ωB97X-D3(BJ) run on gas-phase oxidative addition TaHCp2 + CH4 → TaH2(CH3)Cp2 finished: C–H distance in the product (broken bond) = 2.32 angstrom, Mayer's bond order for the ruptured carbon-hydrogen bond in the reaction product = 0.00, product Ta-C bond length (bond formed by the reaction) = 2.28 angstrom, Mayer bond order of the new Ta-C bond in the product = 1.01, product Ta-H bond length (bond formed by the reaction) = 1.76 angstrom, Mayer bond order of the new Ta-H bond in the product = 0.91
r2SCAN+rVV10 run on amorphous SiO2 with 4.1 Si-CH3 per nm², C atom (bonded to 3 H and C; one of 4 alike) of intact adsorbed Hf(OEt)4, coverage 0.34 per nm² (remark: one small patch, and a learned potential made the glass) finished: d_C-H = 1.09 angstrom, internuclear distance of the carbon-carbon bond = 1.52 angstrom, height along the surface normal, measured from the adsorbate-free slab's topmost heavy atom = 0.5 angstrom
r2SCAN ΔSCF on r2SCAN+rVV10 geometries run on surface-hydroxylated m-HfO2(001) (7.6 OH_br/nm²), Si atom (in Cl5Si2; bonded to 3 Cl and Si) of the adsorbed product of the step O-H* + Si2Cl6 → O-Si(SiCl3)Cl2* + HCl (SiCl3 = trichlorosilyl), coverage 0.95 per nm² (remark: not checked against measurements; the product may have lower forms) finished: Si 2p3/2 core-electron binding energy shift (ΔCEBE) relative to Si bound to 3 Cl and Si in an isolated Si2Cl6 molecule = -2.10 eV, initial-state Si 2p3/2 binding energy shift with respect to Si bound to 3 Cl and another Si in gaseous Si2Cl6 = -1.06 eV, final-state contribution to the Si 2p3/2 core-level shift relative to Si bonded to 3 Cl and Si in gas-phase Si2Cl6 = -1.04 eV
r²SCAN run on amorphous indium gallium zinc oxide with an atomic ratio of In:Ga:Zn = 1:4:1, Zn atom (with a share of the trapped electrons; neighbours O at 1.89, 1.96 and 2.49 Å; nearest metal Ga at 2.40 Å; 1.46 Å from the defect) at an O vacancy (charge 0; the missing O was bonded to 1 Ga and 2 Zn; nearest metals Zn at 1.5 Å, Ga at 1.7 Å, Zn at 1.9 Å, Ga at 3.2 Å and In at 3.6 Å) (remark: a learned potential made the glass; includes a lasting rearrangement of the glass) finished: excess s-electron population in the atomic sphere over that of the same atom in the absence of the defect = 0.17
transition-state theory with Eckart tunneling on PBE0-D3(BJ)//ωB97X-D3(BJ) run on addition reaction MoO2Cl2 + H2S → MoO(OH)(SH)Cl2 in the gas phase (remark: not checked against measurements; may be far slower at low pressure) finished: log10 k_HPL at 100 °C (k in cm³/molecule/s) = -23.4, log10 k_HPL at 200 °C (k in cm³/molecule/s) = -21.5, log10 k_HPL at 300 °C (k in cm³/molecule/s) = -20.1, log10 k_HPL at 400 °C (k in cm³/molecule/s) = -19.1
harmonic transition-state theory on rev-vdW-DF2 run on the reaction CH3CH(CH3)O* → CH3C(CH3)O* + H* on Pt(111) (remark: this method missed its lab check on barriers) finished: decadic logarithm of the forward rate coefficient in s⁻¹ at 200 °C = 12.4, decadic logarithm of the forward rate coefficient in s⁻¹ at 300 °C = 12.6, decadic logarithm of the forward rate coefficient in s⁻¹ at 400 °C = 12.7, base-10 logarithm of the per-site reverse rate constant in s⁻¹ at 300 °C and unit coverages = 5.5
PBEsol run on TaSi2 [P6222], interstitial B (remark: not checked against measurements) finished: relative formation energy of B (most stable site = 0) under extreme Si-rich conditions, at which a native defect forms at no energy cost = 0.53 eV
LAK on r2SCAN geometries run on amorphous In-Ga mixed oxide with a molar In-to-Ga ratio of 1:5, O atom (bonded to 3 Ga at 1.80 to 1.91 Å), defect-free, quenched sample 5 (remark: such values missed their lab check; a learned potential made the glass) finished: ¹⁷O NMR quadrupolar coupling parameter C_Q = 4.25 MHz
harmonic transition-state theory on r2SCAN+rVV10//rev-vdW-DF2 run on the reaction Rh(C2H4)2(Cp)* → Rh(C2H4)2* + (Cp)* on Rh(111) precovered with 3.8 NH per nm², 1.57 nm² cell (remark: the same calculation in rev-vdW-DF2 missed its lab check on clean surfaces' barriers; the energy of spin polarization is rev-vdW-DF2's; only an estimate, as no saddle converged; the slab's lower magnetic state isn't used; may be too fast, as any rise to the separated fragments isn't counted) finished: decadic logarithm of the forward rate coefficient in s⁻¹ at 200 °C = 2.7, decadic logarithm of the forward rate coefficient in s⁻¹ at 300 °C = 4.5, decadic logarithm of the forward rate coefficient in s⁻¹ at 400 °C = 5.7
transition-state theory on PBEsol with r2SCAN+rVV10's prefactor run on Fe adatom at a close-packed Cu(100) step (remark: the same calculation in r2SCAN+rVV10 missed its lab check on barriers) finished: hop frequency per pathway along the bottom of the step at 25 °C = 470000 s⁻¹, hop frequency per pathway along the bottom of the step at 100 °C = 1.1e+07 s⁻¹, hop frequency per pathway along the bottom of the step at 250 °C = 3.8e+08 s⁻¹, hop frequency per pathway along the bottom of the step at 400 °C = 2.8e+09 s⁻¹
HSE06 (relaxed in HSE06) run on O interstitial in amorphous In-Ga-Zn-O (In:Ga:Zn = 10:1:1), at a site where it rests at charge 0 as a peroxide ion, with O bonded to In at 2.17 Å, In at 2.21 Å, and O bonded to In at 2.16 Å, In at 2.24 Å (remark: a learned potential made the glass; not checked against measurements, and a related check on crystals missed; one site in one model) finished: trap depth Ec − Et (-/2-) = 0.83 eV, trap level Et − Ev (-/2-) = 1.27 eV
LAK on r2SCAN geometries run on Mn-doped ZnO (P63mc, 2.78% of Zn sites substituted, 1.2×10²¹ cm⁻³), periodic array of neutral dopants, at the undoped r2SCAN lattice, no spin-orbit coupling (remark: not checked against measurements) finished: proportion of the CBM wavefunction residing on Mn = 1.3 %, conduction band edge spin splitting (minority minus majority) = 0.034 eV